Computed values

| crystal | symmetry | functional | remark | E$_{form}$ [eV atom⁻¹] |
|---|---|---|---|---|
| AlInGa4P2Sb4 | Cm | LDA | doubtful: it includes the strain energy of another functional's geometry | -0.12 |